KErTe2 (space group R-3m) by DFT (r2SCAN) → largest eigenvalue of κ_lat (r2SCAN, phonon BTE, T = 300 K) 3.29 W/(m·K)